DFT (r2SCAN) gives a Zn atom (bonded to 4 O at 1.92 to 2.06 Å) in amorphous In-Ga-Zn oxide (In:Ga:Zn = 2:3:1) (defect-free, quenched sample 1) (remark: such values missed their lab check; a learned potential made the glass) a C_Q(⁶⁷Zn) of -18.3 MHz and a η (EFG) of 0.35. HSE06 on r²SCAN geometries gives a Zn atom (bonded to 4 O; 3.64 Å from the defect) at interstitial H (charge -1; as a hydroxyl; nearest metals Ga at 2.4 Å, Ga at 2.4 Å, Zn at 2.5 Å, In at 3.1 Å and In at 3.2 Å) in InGaZnO$_{4}$ (amorphous, quench rate = 3 K/ps) (remark: such values missed their lab check; a learned potential made the glass; metals trap two of the electrons, and in HSE06 such forms are almost never as stable as charge +1; includes a lasting rearrangement of the glass) a C_Q(⁶⁷Zn) of 21.4 MHz. LAK on r²SCAN geometries predicts that a Zn atom (bonded to 3 O; to 4 O without the defect; 1.82 Å from the defect) at an O vacancy (charge 0; the missing O was bonded to 1 Ga and 2 Zn; nearest metals Zn at 1.5 Å, Ga at 1.6 Å, Zn at 1.8 Å, Zn at 3.4 Å and In at 3.6 Å) in amorphous indium gallium zinc oxide with an atomic ratio of In:Ga:Zn = 1:1:4 (remark: such values missed their lab check; a learned potential made the glass) has a C_Q(⁶⁷Zn) of -13.5 MHz. DFT (r2SCAN) predicts that a Zn atom (bonded to 4 O at 1.93 to 2.00 Å) in amorphous indium gallium zinc oxide with an atomic ratio of In:Ga:Zn = 2:2:1 (quenched sample no. 3, free of defects) (remark: such values missed their lab check; a learned potential made the glass) has a C_Q(⁶⁷Zn) of 15.1 MHz and a η (EFG) of 0.68. DFT (r2SCAN) predicts that a Zn atom (bonded to 5 O at 1.97 to 2.20 Å) in amorphous In-Ga-Zn oxide (In:Ga:Zn = 2:1:2) (defect-free, quenched sample 1) (remark: such values missed their lab check; a learned potential made the glass; the sign means little, as η is near 1) has a C_Q(⁶⁷Zn) of 22.9 MHz and a η (EFG) of 0.98. DFT (r2SCAN) predicts that a Zn atom (bonded to 5 O; 3.70 Å from the defect) at an O vacancy holding one H (charge -1; as H on metal; the missing O was bonded to 1 In and 3 Zn; nearest metals Zn at 1.5 Å, Zn at 1.7 Å, Zn at 1.8 Å, Zn at 2.6 Å and Zn at 2.9 Å) in a-InZnO (In:Zn = 1:3) (remark: such values missed their lab check; a learned potential made the glass; metals trap two of the electrons, and in HSE06 such forms are almost never as stable as charge +1) has a C_Q(⁶⁷Zn) of 18.0 MHz and a η (EFG) of 0.64. DFT (r2SCAN) predicts that a Zn atom (bonded to 5 O at 2.01 to 2.18 Å) in amorphous indium gallium zinc oxide with an atomic ratio of In:Ga:Zn = 1:1:2 (quenched sample no. 3, free of defects) (remark: such values missed their lab check; a learned potential made the glass) has a C_Q(⁶⁷Zn) of 15.2 MHz and a η (EFG) of 0.16. LAK on r²SCAN geometries predicts that a Zn atom (bonded to 4 O; 3.06 Å from the defect) at an O vacancy (charge 0; the missing O was bonded to 1 Ga and 3 Zn; nearest metals Zn at 1.5 Å, Zn at 1.6 Å, Zn at 1.9 Å, Ga at 2.6 Å and Zn at 3.1 Å) in amorphous indium gallium zinc oxide with an atomic ratio of In:Ga:Zn = 1:3:6 (remark: such values missed their lab check; a learned potential made the glass; includes a lasting rearrangement of the glass) has a C_Q(⁶⁷Zn) of 15.2 MHz. HSE06 on r²SCAN geometries predicts that a Zn atom (bonded to 4 O; 3.66 Å from the defect) at an O vacancy holding one H (charge -1; as H on metal; the missing O was bonded to 3 In; nearest metals In at 1.9 Å, In at 2.2 Å, In at 2.4 Å, In at 2.5 Å and Ga at 3.6 Å) in amorphous indium gallium zinc oxide with an atomic ratio of In:Ga:Zn = 5:1:6 (remark: such values missed their lab check; a learned potential made the glass; it may ionize in a larger cell; metals trap two of the electrons, and in HSE06 such forms are almost never as stable as charge +1; includes a lasting rearrangement of the glass) has a C_Q(⁶⁷Zn) of 15.0 MHz. LAK on r²SCAN geometries predicts that a Zn atom (bonded to 5 O; 2.57 Å from the defect) at interstitial H (charge -1; as a hydroxyl; nearest metals Zn at 2.5 Å, Zn at 2.5 Å, Zn at 2.6 Å, In at 2.7 Å and In at 2.7 Å) in amorphous indium gallium zinc oxide with an atomic ratio of In:Ga:Zn = 2:1:3 (remark: such values missed their lab check; a learned potential made the glass; metals trap two of the electrons, and in HSE06 such forms are almost never as stable as charge +1; includes a lasting rearrangement of the glass) has a C_Q(⁶⁷Zn) of -29.3 MHz. LAK on r²SCAN geometries predicts that a Zn atom (bonded to 4 O at 1.91 to 2.15 Å) in a-InZnO (In:Zn = 2:1) (quenched sample no. 1, free of defects) (remark: such values missed their lab check; a learned potential made the glass) has a C_Q(⁶⁷Zn) of 25.8 MHz. LAK on r²SCAN geometries predicts that a Zn atom (bonded to 4 O at 1.93 to 2.07 Å) in amorphous indium gallium zinc oxide with an atomic ratio of In:Ga:Zn = 3:1:2 (quenched sample no. 3, free of defects) (remark: such values missed their lab check; a learned potential made the glass) has a C_Q(⁶⁷Zn) of -21.4 MHz. DFT (r2SCAN) predicts that a Zn atom (bonded to 4 O at 1.92 to 2.02 Å) in amorphous indium gallium zinc oxide with an atomic ratio of In:Ga:Zn = 4:2:3 (quenched sample no. 4, free of defects) (remark: such values missed their lab check; a learned potential made the glass) has a C_Q(⁶⁷Zn) of 35.4 MHz and a η (EFG) of 0.55. DFT (r2SCAN) gives a Zn atom (bonded to 5 O; 3.47 Å from the defect) at an O vacancy holding two H (charge +2; as one H on metal and a hydroxyl; the missing O was bonded to 1 In, 2 Ga and 1 Zn; nearest metals Zn at 1.8 Å, In at 2.0 Å, Ga at 2.4 Å, Ga at 2.8 Å and Ga at 3.2 Å) in amorphous indium gallium zinc oxide with an atomic ratio of In:Ga:Zn = 1:2:1 (remark: such values missed their lab check; a learned potential made the glass; includes a lasting rearrangement of the glass; the sign means little, as η is near 1) a C_Q(⁶⁷Zn) of -16.1 MHz and a η (EFG) of 0.97. LAK on r²SCAN geometries predicts that a Zn atom (bonded to 5 O; 3.42 Å from the defect) at interstitial H (charge -1; as H on metal; nearest metals Zn at 1.6 Å, In at 2.1 Å, Zn at 2.6 Å, Zn at 3.2 Å and Zn at 3.2 Å) in amorphous In-Zn oxide (In:Zn = 1:5) (remark: such values missed their lab check; a learned potential made the glass; usually not the lowest form at this charge) has a C_Q(⁶⁷Zn) of -20.9 MHz. HSE06 on r²SCAN geometries predicts that a Zn atom (bonded to 4 O; 3.35 Å from the defect) at an O vacancy holding one H (charge -1; as H on metal; the missing O was bonded to 4 Zn; nearest metals Zn at 1.4 Å, Zn at 1.6 Å, Zn at 1.8 Å, Zn at 2.2 Å and Zn at 3.6 Å) in amorphous Ga-Zn oxide (Ga:Zn = 1:5) (remark: such values missed their lab check; a learned potential made the glass; metals trap two of the electrons, and in HSE06 such forms are almost never as stable as charge +1) has a C_Q(⁶⁷Zn) of 31.2 MHz.